## Sc-doped rutile TiO2 with 2 Sc replacing Ti and 1 O vacancy per 12 formula units, lowest arrangement found, stress-free, space group Pm, the ideal rutile cell's axes a ≤ b, single domain at 0 K and fixed strain
DFT-PBEsol results
remark: the same calculation in r2SCAN+rVV10 missed its lab check; the rutile cell can't hold a distortion that may lower it; the cell is polar, so this may be a frozen ferroelectric's response; undoped rutile TiO2 comes out much too soft
lowest principal static permittivity: 39.7
middle principal static permittivity: 76.2
highest principal static permittivity: 77.2

## perovskite SrTiO3, (111) film at -3% biaxial strain, space group C2/m, pseudocubic axes a ≤ b ≤ c, single domain at 0 K and fixed strain
DFT-PBEsol results
remark: the same calculation in r2SCAN+rVV10 missed its lab check; functionals disagree over twofold along one direction; omits the quantum motion that keeps real SrTiO3 non-polar
lowest principal static permittivity: 183
middle principal static permittivity: 218
highest principal static permittivity: 453